First-principles data

[DFT (PBEsol)] InGa4N5 [R3m], -1.5% biaxial strain in the (0001) plane: theoretical smallest direct gap = 0.595 eV; vs experiment: In0.20Ga0.80N (alloy, P63mc): band gap = 2.4 eV (film, 298 K, n-type, corrected for Fermi energy using interpolated electron mass, resonant Raman scattering)
[PBE+D3(BJ)] SrCdAsI [No. 25]: theoretical smallest direct gap = 1.308 eV
[DFT (PBE)] Al2SeS [Pmn21]: theoretical smallest direct gap = 1.799 eV
[GLLB-SC] GeSi2C3 [P63mc], -1.6% biaxial strain in the (11-20) plane: theoretical smallest direct gap = 4.383 eV
[r²SCAN+rVV10] MgSn₅O₆ [No. 99], under biaxial strain of +0.75% in the (001) plane: theoretical smallest direct gap = 1.627 eV
[hybrid DFT (HSE06)] 6H-SiC [No. 186], starting from the P63mc structure: theoretical smallest direct gap = 4.175 eV; vs experiment: SiC (3C, F-43m): smallest direct gap = 5.8 eV (X5v-X1c critical point transition, assigned with band calculation, reflectivity)
[mBJ] Ag₂PbGeO₄ [No. 40]: theoretical smallest direct gap = 2.396 eV
[HSEsol] GaAlB₂N₄ [No. 156]: theoretical smallest direct gap = 5.226 eV
[HSE06@PBE] CdZnTe₂ [No. 156], uniaxially strained by -2% along [112̄0]: theoretical smallest direct gap = 1.290 eV
[DFT (PBE)] PtP2 [C2/c] (remark: doubtful: the k-points may have missed a band edge, or a crossing of bands): theoretical smallest direct gap = 0.408 eV
[mBJ] Zr₃TiSe₈ [No. 38]: theoretical smallest direct gap = 1.138 eV
[HSE06@PBE] Ga₈PAs₆Sb [No. 25], +2% (001) biaxial strain, out-of-plane dimension fixed: theoretical smallest direct gap = 0.767 eV